Simulation summary

[PBEsol on HSE06 geometries] monoclinic HfO2 in P21/c, #14, Ta-Y pair (Ta(Hf)–Y(Hf)), charge -1, spin 1/2, about C1 symmetry, nucleus: Hf with 7 O at 2.06 to 2.25 Å, 3.43 Å from the atom with the most spin (remark: hardly checked against measurements for such a metal; the isotropic part lacks core polarization): isotropic ¹⁷⁷Hf hyperfine coupling a = 16.5 MHz, axial ¹⁷⁷Hf hyperfine coupling b (A∥ = a + 2b) = 0.56 MHz